interstitial F in a-InGaZnO4 cooled at a rate of 270 K ps⁻¹, site-averaged value by HSE06 (relaxed in HSE06) + transition-state theory with r²SCAN prefactors (remark: a learned potential made the glass; not checked against measurements; a lower hop is often missed; one hop doesn't show how mobile it is) -> log10 of the F jump frequency per second via the lowest-barrier path, q = -1, at 100 °C 0.1, log10 of the F jump frequency per second via the lowest-barrier path, q = -1, at 250 °C 3.8, log10 of the F jump frequency per second via the lowest-barrier path, q = -1, at 400 °C 5.8